## GeHfO3, sheet
PBEsol+SOC results
ionization potential: 5.8 eV